{"compound": "unpassivated, adsorbate-free Si(001) surface, 2×1", "system": "reaction PH3(g) → PH2* + H* (dissociative adsorption; PH2 goes to the Si atom and H to the Ge atom) at the two atoms of one dimer (bare Si and bare Ge), surface supercell of 2.36 nm²", "method": "r2SCAN+rVV10", "d(P–Si) at the TS (bond formed) [Å]": 2.28, "d(H–Ge) at the TS (bond formed) [Å]": 1.96, "d(P–H) at the TS (bond cleaved) [Å]": 1.63, "lower limit of the transition-state imaginary frequency [cm⁻¹]": 907}
{"compound": "clean 2×1-reconstructed Si(001) surface containing rebonded SB steps", "system": "reaction PH3(g) → PH2* + H* (dissociative adsorption) at two neighbouring rebonded atoms at a step's foot (bare Si and bare Si), surface supercell of 4.73 nm²", "method": "r2SCAN+rVV10", "remark": "other bonds change too; the steps were kept buckled, though a level form with spins is lower in some methods", "d(P–Si) at the TS (bond formed) [Å]": 2.26, "d(H–Si) at the TS (bond formed) [Å]": 1.95, "d(P–H) at the TS (bond cleaved) [Å]": 1.63, "lower limit of the transition-state imaginary frequency [cm⁻¹]": 735}